First-principles data

With r2SCAN, we obtain for ZrCoGa [P-62m, no. 189] a states at the Fermi level of 0.60 per eV per atom.
With r2SCAN, we obtain for V<sub>5</sub>Ge<sub>3</sub>C [P6<sub>3</sub>/mcm, no. 193] a states at the Fermi level of 0.60 per eV per atom.
With r2SCAN, we obtain for Ca<sub>2</sub>Ir<sub>4</sub>Ga<sub>3</sub>Ge [P-4m2, no. 115] a states at the Fermi level of 0.39 per eV per atom.
Calculations on η-W<sub>6</sub>Ni<sub>6</sub>C with r2SCAN yield a states at the Fermi level of 0.83 per eV per atom.
With r2SCAN, we obtain for La6Ru2Ir [C2/m] a states at the Fermi level of 0.80 per eV per atom.
With r2SCAN, we obtain for Y5TiAs6 [C2/m] a states at the Fermi level of 0.25 per eV per atom.
With r2SCAN, we obtain for Zr<sub>3</sub>NiIrAuAl<sub>3</sub> [P-6, no. 174] a states at the Fermi level of 0.25 per eV per atom.
Calculations on LaSc5Ru6 [Immm] with r2SCAN yield a states at the Fermi level of 0.50 per eV per atom.
With r2SCAN, we obtain for PrRhZn [Pnma, no. 62] a states at the Fermi level of 0.47 per eV per atom.
Calculations on MgAu<sub>2</sub>Sn [Pm, no. 6] with r2SCAN yield a states at the Fermi level of 0.34 per eV per atom.
Calculations on BaMgTl [P4/nmm, no. 129] with r2SCAN yield a states at the Fermi level of 0.65 per eV per atom.
With r2SCAN, we obtain for Y<sub>3</sub>ZrIn<sub>4</sub> [P4/mmm, no. 123] a states at the Fermi level of 0.45 per eV per atom.
With r2SCAN, we obtain for VCr [Imma, no. 74] a states at the Fermi level of 0.91 per eV per atom.
With r2SCAN, we obtain for Y<sub>4</sub>MgPd<sub>5</sub> [P4/mmm, no. 123] a states at the Fermi level of 0.46 per eV per atom.
With r2SCAN, we obtain for Eu<sub>2</sub>Ir<sub>3</sub>Ga<sub>9</sub> [Cmcm, no. 63] a states at the Fermi level of 0.48 per eV per atom.
Calculations on V<sub>3</sub>CrC [C2/m, no. 12] with r2SCAN yield a states at the Fermi level of 0.35 per eV per atom.